First-principles data

We ran DFT-r2SCAN on Mo<sub>3</sub>NiTa<sub>2</sub> (R-3m) and found that its density of states within about 0.4 eV of the Fermi level is 1.051 states/eV per atom and its highest zone-centre vibration of the computed cell is 348.4 cm⁻¹.
When Mo<sub>3</sub>Sn<sub>2</sub>V<sub>6</sub>Zn (Immm) (at the lattice parameters of V<sub>6</sub>Mo<sub>3</sub>Al<sub>2</sub>Zn) is calculated with DFT-PBEsol, the density of states within about 0.4 eV of the Fermi level is 1.109 states/eV per atom.
When Ge<sub>3</sub>PbSi<sub>2</sub>Sn<sub>4</sub> (R3m) is calculated with vdW-DF3-opt1, the density of states within about 0.4 eV of the Fermi level is 0.143 states/eV per atom.
We ran DFT-PBEsol on AgAlCuTe<sub>3</sub> (P1) (at the lattice parameters of AgMnAlTe<sub>3</sub>) and found that its density of states within about 0.4 eV of the Fermi level is 0.496 states/eV per atom and its highest zone-centre vibration of the computed cell is 289.3 cm⁻¹.
When Ca<sub>2</sub>MgRh<sub>3</sub> (R-3m) is calculated with DFT-r2SCAN (remark: doubtful: the average over energy may be far from the value at the Fermi level itself, and can even change the other way), the density of states within about 0.4 eV of the Fermi level is 0.819 states/eV per atom.
We ran WC on L10 PtZn (at the lattice parameters of MnPt) and found that its density of states within about 0.4 eV of the Fermi level is 0.252 states/eV per atom.
We ran DFT-HSE06 on N<sub>6</sub>TiWZr<sub>4</sub> (P4mm) and found that its density of states within about 0.4 eV of the Fermi level is 0.358 states/eV per atom.
We ran DFT-HSE06 on Pt4NiPd3Si4 (I-42m) and found that its density of states within about 0.4 eV of the Fermi level is 0.097 states/eV per atom.
When Al<sub>3</sub>Rh<sub>2</sub> (I4/mmm) is calculated with DFT-HSE06, the density of states within about 0.4 eV of the Fermi level is 0.390 states/eV per atom and the highest zone-centre vibration of the computed cell is 389.2 cm⁻¹.
We ran DFT-HSE06 on BaAg2 (P6/mmm) and found that its density of states within about 0.4 eV of the Fermi level is 0.379 states/eV per atom.
We ran DFT-HSE06 on GePbY (Pm) (remark: doubtful) and found that its density of states within about 0.4 eV of the Fermi level is 0.374 states/eV per atom.
We ran HSEsol+SOC on Lu2InSn3O6 (C2/m) and found that its density of states within about 0.4 eV of the Fermi level is 0.111 states/eV per atom.
When N<sub>3</sub>OS<sub>2</sub>Y<sub>6</sub> (C2/m) is calculated with HSE12s+SOC, the density of states within about 0.4 eV of the Fermi level is 0.241 states/eV per atom.
When AuHf<sub>6</sub>Pd<sub>2</sub>W<sub>3</sub> (Cmmm) is calculated with optB88-vdW, the density of states within about 0.4 eV of the Fermi level is 0.723 states/eV per atom.
We ran rVV10 on VMo3S2Se6 (P3m1) and found that its density of states within about 0.4 eV of the Fermi level is 0.142 states/eV per atom, its spin polarisation near the Fermi level is -25.41 %, its shear modulus (Hill average) is 29.43 GPa, its Young's modulus (Hill average) is 73.84 GPa, its elastic constant C11 is 163.0 GPa and its elastic constant C12 is 45.37 GPa.
We ran HISS on CoMoRuSi<sub>3</sub> (Pmm2) and found that its density of states within about 0.4 eV of the Fermi level is 0.296 states/eV per atom.
When YSc3As3S (Amm2) is calculated with DFT-PBEsol, the density of states within about 0.4 eV of the Fermi level is 0.250 states/eV per atom, the shear modulus (Hill average) is 61.31 GPa, the Young's modulus (Hill average) is 150.8 GPa, the highest zone-centre vibration of the computed cell is 289.7 cm⁻¹, the energy of mixing from Sc4As3S and Y4As3S in the Cmmm structure is 11.82 meV/atom and the Poisson's ratio (Hill average) is 0.230.
When Se<sub>6</sub>VZr<sub>2</sub> (P-31m) is calculated with BEEF-vdW, the density of states within about 0.4 eV of the Fermi level is 0.480 states/eV per atom, the spin polarisation near the Fermi level is 73.26 % and the largest spin moment on one atom is 1.322 μB.
When NiPtZr<sub>4</sub> (P4/mmm) is calculated with DFT-HSE06, the density of states within about 0.4 eV of the Fermi level is 0.530 states/eV per atom.
We ran rVV10 on AgBrCl (P2/m) and found that its density of states within about 0.4 eV of the Fermi level is 0.665 states/eV per atom.
When CaTe<sub>4</sub>Tl<sub>2</sub> (Cccm) (at the lattice parameters of CaIn<sub>2</sub>Te<sub>4</sub>) is calculated with DFT-PBEsol, the density of states within about 0.4 eV of the Fermi level is 0.269 states/eV per atom.
We ran DFT (LDA) on NbS<sub>8</sub>SnTa<sub>2</sub> (Pmm2) (at the lattice parameters of Ta<sub>2</sub>NbVS<sub>8</sub>) and found that its density of states within about 0.4 eV of the Fermi level is 0.523 states/eV per atom.
When Ba<sub>2</sub>Br<sub>5</sub> (Ibam) ((001) biaxial strain, ε = -0.75%) is calculated with DFT-PBEsol, the density of states within about 0.4 eV of the Fermi level is 0.204 states/eV per atom, the energy relative to the unstrained cell is 0.656 meV/atom and the mean in-plane stress, positive in tension is -0.461 GPa.
When NbSe<sub>6</sub>Ti<sub>2</sub> (R-3) is calculated with r2SCAN+D3(BJ), the density of states within about 0.4 eV of the Fermi level is 0.462 states/eV per atom and the highest zone-centre vibration of the computed cell is 314.6 cm⁻¹.